a-Ge10Sb55Se9Te26 | r2SCAN with HSE06's shift (remark: a learned potential made the glass; this method failed a lab check: Tauc gap, between like materials) | theoretical Tauc bandgap Eg 0.372 eV
a-Ge31Sb30Se25Te14 | r2SCAN with HSE06's shift (remark: a learned potential made the glass; this method failed a lab check: Tauc gap, between like materials) | theoretical Tauc bandgap Eg 0.372 eV
a-Al0.71Lu0.14Mg0.1La0.05O1.45 | r2SCAN+U with HSE06's shift (remark: a learned potential made the glass) | theoretical Tauc bandgap Eg 5.537 eV | RI at 633 nm 1.733
amorphous Sb49Ge14Se20Te17 | r2SCAN with HSE06's shift (remark: a learned potential made the glass; this method failed a lab check: Tauc gap, between like materials) | theoretical Tauc bandgap Eg 0.355 eV